DFT results

With DD-RSH-CAM, we obtain for CaMg<sub>2</sub>Cl<sub>6</sub> (R-3, rhombohedral) a calculated excess of the smallest direct bandgap over the fundamental bandgap at the DD-RSH-CAM level of 0.00 eV.